Simulation summary

Within rev-vdW-DF2//r²SCAN+rVV10, the reaction O-SiMe3* + MgCp2 → O-Mg(C5H5)* + Si(C5H5)Me3 (inhibitor's displacement; following O-H* + SiMe3(NMe2) → O-SiMe3* + HNMe2; the grafted Si is bonded to one O of the surface) on OH-terminated α-cristobalite SiO₂(101), 4.9 single SiOH/nm² (slab model with a 1.63 nm² lateral cell) (remark: not checked against measurements) is found to have an activation barrier (from the adsorbed state) of 2.28 eV, a transition-state energy (relative to the separated reactants) of 1.54 eV, a reverse barrier (from the adsorbed products) of 1.82 eV and an overall barrier (largest rise from any state to a later one, desorption included) of 2.28 eV.
Within RPBE//r²SCAN+rVV10, the etch step (*Si)GeHCl2 + HF(g) → *SiH + GeHCl2F(g) (HF breaking the last Ge-Si back bond) on H-terminated Si(111) (one H per surface Si atom) (simulation box with 1.15 nm² in-plane area) (remark: r2SCAN+rVV10 missed its lab check on barriers) is found to have an activation barrier (from the adsorbed state) of 2.03 eV, a transition-state energy (relative to the separated reactants) of 1.95 eV and a reverse barrier (from the adsorbed products) of 2.17 eV.